Simulation summary

formula, symmetry, system, theory, surface energy [J/m2]
monoclinic Sr3RuC4, C2/m, "(010) face, 7.5 Å thin film", r2SCAN meta-GGA, 1.1
rhombohedral La2FeCoO6, R-3, "(11-20) face, 5.4 Å thin film", HSE06 hybrid DFT, 0.9